{"formula": "TaNb2Sb3", "sg": "Cm", "xc": "PET-OMat-S+D3(BJ) (machine-learned potential)", "bulk modulus [GPa]": 141}